Compound & Case & Theory & Remark & Result \\
\hline
a-InGaZnO (In:Ga:Zn = 4:2:3) & O atom (of a hydroxyl; neighbours In at 2.14 Å (which has 5 O), In at 2.22 Å (6 O); H at 0.974 Å; 0.97 Å from the defect) at interstitial H (charge -1; as a hydroxyl; nearest metals In at 2.6 Å, In at 2.7 Å, In at 3.0 Å, Zn at 3.0 Å and In at 3.2 Å) & HSE06 on r²SCAN geometries & such values missed their lab check; a learned potential made the glass; metals trap two of the electrons, and in HSE06 such forms are almost never as stable as charge +1 & C_Q(¹⁷O) -5.89 MHz; EFG tensor asymmetry 0.44 \\
amorphous InGaZnO4 with a low mass density of 4.75 g cm⁻³ & O atom (bonded to 1 Ga and 2 Zn; 3.95 Å from the defect) at an O vacancy (charge +2; the missing O was bonded to 1 In and 2 Ga; nearest metals In at 2.0 Å, Ga at 2.7 Å, Ga at 3.0 Å, Ga at 3.2 Å and Ga at 3.7 Å) & HSE06 on r²SCAN geometries & such values missed their lab check; a learned potential made the glass; includes a lasting rearrangement of the glass & C_Q(¹⁷O) 4.18 MHz \\
a-InGaZnO (In:Ga:Zn = 1:2:1) & O atom (bonded to 2 Ga and 1 Zn at 1.83 to 2.28 Å), defect-free, quenched sample 2 & LAK on r²SCAN geometries & such values missed their lab check; a learned potential made the glass; the sign means little, as η is near 1 & C_Q(¹⁷O) -3.80 MHz \\
amorphous In-Ga-Zn oxide (In:Ga:Zn = 1:1:2) & O atom (bonded to 2 In and 1 Zn; 2.93 Å from the defect) at interstitial H (charge -1; as a hydroxyl; nearest metals Ga at 2.3 Å, Zn at 2.4 Å, Zn at 2.5 Å, Zn at 2.5 Å and In at 3.1 Å) & LAK on r²SCAN geometries & such values missed their lab check; a learned potential made the glass; it may ionize in a larger cell; metals trap two of the electrons, and in HSE06 such forms are almost never as stable as charge +1 & C_Q(¹⁷O) 5.41 MHz \\
a-InGaZnO (In:Ga:Zn = 1:3:2) & O atom (bonded to 2 In and 1 Ga at 1.82 to 2.15 Å), defect-free, quenched sample 7 & HSE06 on r²SCAN geometries & such values missed their lab check; a learned potential made the glass & C_Q(¹⁷O) 4.95 MHz \\
a-InGaZnO (In:Ga:Zn = 3:1:2) & O atom (bonded to 2 In, 1 Ga and 1 Zn; 3.04 Å from the defect) at an O vacancy holding two H (charge +2; as one H on metal and a hydroxyl; the missing O was bonded to 2 In and 1 Ga; nearest metals In at 2.1 Å, In at 2.4 Å, Ga at 2.4 Å, Ga at 3.2 Å and Zn at 3.5 Å) & HSE06 on r²SCAN geometries & such values missed their lab check; a learned potential made the glass & C_Q(¹⁷O) -1.98 MHz \\
a-InGaZnO (In:Ga:Zn = 2:1:2) & O atom (bonded to 2 Ga and 2 Zn at 1.88 to 2.12 Å), defect-free, quenched sample 2 & HSE06 on r²SCAN geometries & such values missed their lab check; a learned potential made the glass & C_Q(¹⁷O) -3.12 MHz \\
a-InGaZnO (In:Ga:Zn = 2:1:1) & O atom (bonded to 1 In and 2 Zn at 1.87 to 2.05 Å), defect-free, quenched sample 6 & LAK on r²SCAN geometries & such values missed their lab check; a learned potential made the glass & C_Q(¹⁷O) 4.53 MHz \\